{"formula": "bare amorphous HfO2", "case": "tricarbonyl(trimethylenemethane)ruthenium adsorbed on a full inhibitor layer of (dimethylamino)trimethylsilane (bound by SiMe3(NMe2) → SiC3H9* + C2H6N*; 0.8 per nm²), 1.19 nm² cell, gas at 10 Pa", "xc": "transition-state theory on HSE06-D3(BJ)//r²SCAN+rVV10", "remark": "not checked against measurements; one patch of a glass that a learned potential made; with estimated vibrations", "log10 of the equilibrium fractional coverage by the intact molecule, ignoring reactions (250 °C)": -3.3}